Calculated properties

crystal, symmetry, theory, ΔE_f [eV per atom]
CsKZnSe2, P-4m2, vdW-DF-C09, -0.67